SevenNet-l3i5 (machine-learned potential) run on LaYTi2O6 [Pm] (remark: doubtful: it relaxed to a cell whose proportions differ from the given one's by over 8%) finished: formation enthalpy = -3.04 eV/atom
SCAN run on PtIr intermetallic [P-3m1, no. 164] (remark: doubtful: it includes the strain energy of another functional's geometry) finished: formation enthalpy = 0.13 eV/atom
rev-vdW-DF2 run on TiSi₅N₈ [I-4, no. 82] (remark: doubtful: it includes the strain energy of another functional's geometry) finished: formation enthalpy = -1.14 eV/atom
DFT-LDA run on lithium niobium osmium sulfide Li₂NbOsS₆ [R3, no. 146] finished: formation enthalpy = -0.78 eV/atom
MACE-MPA-0 (machine-learned potential) run on Ca₈Sb₄OH₂ [I4/mmm, no. 139] finished: formation enthalpy = -1.26 eV/atom
GGA-PBE run on Cd2SSe [P63mc] finished: formation enthalpy = -0.67 eV/atom
WC run on SbGaS₂Te [Imm2, no. 44] (remark: doubtful: it includes the strain energy of another functional's geometry) finished: formation enthalpy = -0.16 eV/atom
optB88-vdW run on zirconium niobium nitride Zr₃NbN₄ [I4/mmm, no. 139] (remark: doubtful: it includes the strain energy of another functional's geometry) finished: formation enthalpy = -1.81 eV/atom
GGA-PBEsol run on GaIn₇PSb₇ [Cm, no. 8] finished: formation enthalpy = -0.08 eV/atom
GGA-PBEsol run on vanadium molybdenum oxide V₃MoO₆ [R3, no. 146] finished: formation enthalpy = -2.23 eV/atom
MACE-MPA-0+D3(BJ) (machine-learned potential) run on SnCdGe2N4 [Cm] finished: formation enthalpy = 0.02 eV/atom
GGA-PBE run on stannite silver zinc tin sulfide (remark: doubtful: it includes the strain energy of another functional's geometry) finished: formation enthalpy = -0.37 eV/atom
r²SCAN run on ordered FeGa₀.₆Al₀.₄ [C2/m, no. 12] (remark: doubtful: it includes the strain energy of another functional's geometry) finished: formation enthalpy = -0.10 eV/atom
r²SCAN run on tungsten molybdenum chromium carbide W₂MoCrC₄ [Cm, no. 8] finished: formation enthalpy = -0.09 eV/atom
RPBE run on lithium mercury carbide LiHgC₁₂ [P6/mmm, no. 191] (remark: doubtful: it relaxed to a cell whose proportions differ from the given one's by over 8%) finished: formation enthalpy = -0.17 eV/atom
GGA-PBEsol run on magnesium cadmium copper oxide MgCdCuO₃ [Cmcm, no. 63] finished: formation enthalpy = -1.39 eV/atom